Computed values

The reaction [C4H9S]* + ZrCp(NMe2)3 → NMe2* + [C4H9S]Zr(C5H5)(NMe2)2 (ZrCp(NMe2)3 = (cyclopentadienyl)tris(dimethylamido)zirconium) at a full inhibitor layer of butanethiol (bound by BuSH + OH* → C4H9S* + H2O; 3.3 per nm²), less one molecule per cell, on amorphous HfO2 with 6.7 OH per nm² (1.19 nm² cell) was studied in optB88-vdW//r²SCAN+rVV10 (remark: not checked against measurements; one patch of a glass that a learned potential made), where its reaction energy (from the separated reactants to the separated products) equals 1.28 eV.
Within transition-state theory on rev-vdW-DF2//r²SCAN+rVV10, the reaction Mo(cht)(CO)3 → C10H7MoO3* + H* (by C-H scission, on the surface's metal atoms; Mo(cht)(CO)3 = tricarbonyl(cycloheptatriene)molybdenum) at a full inhibitor layer of ethanol (bound by EtOH → C2H5O* + ½ H2; 6.7 per nm²) on bare TiN(100) surface (1.78 nm² supercell, gas pressure 10 Pa) (remark: not checked against measurements; from a constrained structure, not a true saddle; its electronic state is in doubt; other bonds change too; the final products' energy is unknown; with estimated vibrations) is found to have a log10 of the net rate per site in s⁻¹, ignoring competing reactions (150 °C) of -38.0, a log10 of the net rate per site in s⁻¹, ignoring competing reactions (250 °C) of -31.4 and a log10 of the net rate per site in s⁻¹, ignoring competing reactions (350 °C) of -26.8.